Zn3STe2 (space group P3m1, no. 156) by PET-OMat-S (machine-learned potential) (remark: without LO-TO splitting) → highest optical phonon frequency at Γ 284 cm⁻¹